Formula, Case, Method, Remark, Enthalpy at 298 K relative to the separated reactants [kJ/mol]
the reactant complex of the gas-phase oxidative addition RhCl(PF3) + SiH2Cl2 → RhH(SiHCl2)Cl(PF3), triplet, PW6B95-D3(BJ)//ωB97X-D3(BJ), not checked against measurements, -47.9
product complex of the gas-phase ligand exchange Ru(C2H5)Cp(CO)2 + AlI3 → RuCpI(CO)2 + Al(C2H5)I2, singlet, r²SCAN-D4//ωB97X-D3(BJ), not checked against measurements, -80.2
an intermediate of the gas-phase ligand exchange MoF5 + AlCl3 → MoClF4 + AlCl2F, "doublet, with both the old and the new bonds", PBE0-D3(BJ)//ωB97X-D3(BJ) (ωB97X-V for some structures), not checked against measurements, -143.2
the reactant complex of the gas-phase reaction HfCpCl3 + C6H5OH → Hf(OC6H5)CpCl2 + HCl, "singlet; second reactant: a molecular model of a phenolic hydroxyl; surface modeled: an oxidised carbon mask, or a resist", PBE0-D3(BJ)//ωB97X-D3(BJ), not checked against measurements, -32.4
the reactant complex of the gas-phase protolysis MoF6 + N2H4 → Mo(NH2NH)F5 + HF, singlet, PW6B95-D3(BJ)//ωB97X-D3(BJ), not checked against measurements, -83.7
the product complex of the gas-phase ligand exchange Mo(CH2CHCH2)Cp(CO)2 + BH3 → MoHCp(CO)2 + BH2CH2CHCH2, singlet, PW6B95-D3(BJ)//ωB97X-D3(BJ), not checked against measurements, -75.8
product complex of the gas-phase protolysis RuCp2 + HI → RuCpI + CpH, singlet, r²SCAN-D4//ωB97X-D3(BJ), not checked against measurements, 4.5
reactant complex of the gas-phase ligand exchange Rh(acac)(cod) + BH3 → RhH(cod) + BH2OC(CH3)(CHC(CH3)(O)), "singlet; acac: acetylacetonate, cod: 1,5-cyclooctadiene", r²SCAN-D4//ωB97X-D3(BJ), not checked against measurements, -75.4
reactant complex of the gas-phase reaction Si(CH3)2(N(CH3)2)2 + HOSiH2OSiH2OH → Si(CH3)2(N(CH3)2)(OSiH2OSiH2OH) + HN(CH3)2, singlet; second reactant: a molecular model of a pair of neighbouring silanols; surface modeled: silica, r²SCAN-D4//ωB97X-D3(BJ), not checked against measurements, -66.9
reactant complex of the gas-phase abstraction MoHCp(CO)3 + H → MoCp(CO)3 + H2, doublet, r²SCAN-D4//ωB97X-D3(BJ), not checked against measurements, -1.6
reactant complex of the gas-phase ligand exchange Al(CH3CH(CH3)O)(CH3)2 + Zn(C2H5)2 → Al(C2H5)(CH3)2 + Zn(CH3CH(CH3)O)(C2H5), singlet, PBE0-D3(BJ)//ωB97X-D3(BJ), not checked against measurements, -50.0
reactant complex of the gas-phase abstraction Ru(cymene)(tmm) + OH → Ru(cyclo[C(CH(CH3)2)CHCHC(CH2)CHCH])(tmm) + H2O, "doublet; cymene: p-cymene, tmm: trimethylenemethane", r²SCAN-D4//ωB97X-D3(BJ), not checked against measurements, -156.8
the reactant complex of the gas-phase ligand exchange InF3 + SiH2Cl2 → InClF2 + SiH2ClF, singlet, PW6B95-D3(BJ)//ωB97X-D3(BJ), not checked against measurements, -58.4
pre-reaction complex of the gas-phase ligand exchange MoOCl3 + BH3 → MoH(O)Cl2 + BH2Cl, doublet, ωB97M-V//ωB97X-D3(BJ), not checked against measurements, -68.6
reactant complex of the gas-phase oxidative addition Mo(CH2CHCH2)Cp(CO) + NH3 → MoH(CH2CHCH2)(NH2)Cp(CO), singlet, r²SCAN-D4//ωB97X-D3(BJ), not checked against measurements, -118.9
the product complex of the gas-phase reaction HfCpCl3 + Si(NH2)4 → Hf(NH2)CpCl2 + SiCl(NH2)3, singlet; second reactant: a molecular model of an amino group; surface modeled: silicon nitride, PW6B95-D3(BJ)//ωB97X-D3(BJ), not checked against measurements, -102.9
product complex of the gas-phase reaction HfCpCl3 + SiH(OSiH3)3 → HfHCl3 + Si(OSiH3)3(cyclo[CHCHCHCHCH]), singlet; second reactant: a molecular model of a hydride; surface modeled: silica, r²SCAN-D4//ωB97X-D3(BJ), not checked against measurements, 100.4
complex of RuHF4 with BH2F formed when RuF5 and BH3 exchange ligands in the gas phase, quartet, PBE0-D3(BJ)//ωB97X-D3(BJ), not checked against measurements, -245.9
initial complex formed between TaI5 and SiF2 in the gas phase en route to the insertion product Ta(SiF2I)I4, singlet, PW6B95-D3(BJ)//ωB97X-D3(BJ), not checked against measurements, -45.2
the reactant complex of the gas-phase oxygen transfer Ru(tmm)(CO)2 + N2O → RuO(tmm)(CO)2 + N2, singlet; tmm: trimethylenemethane, PBE0-D3(BJ)//ωB97X-D3(BJ), not checked against measurements, -75.6
product complex of the gas-phase reaction Hf(N(CH3)2)4 + cyclo[NHSiH2NHSiH2] → Hf(cyclo[NSiH2NHSiH2])(N(CH3)2)3 + HN(CH3)2, singlet; second reactant: a molecular model of a silazane ring of two Si; surface modeled: silicon nitride, r²SCAN-D4//ωB97X-D3(BJ), not checked against measurements; a structure keeps a stray imaginary mode, -93.1
reactant complex of the gas-phase oxidative addition Ir(EtCp) + NH3 → IrH(EtCp)(NH2), triplet, PBE0-D3(BJ)//ωB97X-D3(BJ), not checked against measurements; strong spin-orbit coupling is left out, -157.0
pre-reaction complex of the gas-phase reaction HfCl4 + SiH3OH → Hf(OSiH3)Cl3 + HCl, "singlet; second reactant: a molecular model of a lone silanol, in its smallest model; surface modeled: silica", PW6B95-D3(BJ)//ωB97X-D3(BJ), not checked against measurements, -65.5
SiCl3(CH2CH2CH3)···Si(NH2)(OSiH3)3 pre-reactive complex leading to Si(OSiH3)3(NHSiCl2(CH2CH2CH3)) + HCl in the gas phase, singlet; second reactant: a molecular model of an amino group on oxide; surface modeled: silicon oxynitride, ωB97M-V//ωB97X-D3(BJ), not checked against measurements, -24.3